DFT (PBEsol) run on FeSe (P6₃/mmc) finished: net magnetization = 0.89 μB per atom
PBE+U run on RbNiInF₆ (Imma) finished: net magnetization = 0.00 μB per atom
optB86b-vdW run on MnFeP2Se6, sheet finished: net magnetization = 0.75 μB per atom
WC run on Mn₃AuZn₂ (Cmmm), -1.6% strain applied along the [001] axis finished: net magnetization = 1.63 μB per atom
DFT (PBEsol) run on NbCoCu (Imma), -2.4% strain applied along the [001] axis (remark: doubtful) finished: net magnetization = 0.10 μB per atom
DFT (PBEsol) run on MnFe₂Ni₉ (P4/mmm) finished: net magnetization = 1.20 μB per atom
r2SCAN meta-GGA run on CuCrO₂ (C2/m), +2.4% strain along the [001] axis, no transverse cell relaxation finished: net magnetization = 0.00 μB per atom
r2SCAN+rVV10 run on CaMnO₂ (R3̄m) (remark: not the ground state) finished: net magnetization = 1.25 μB per atom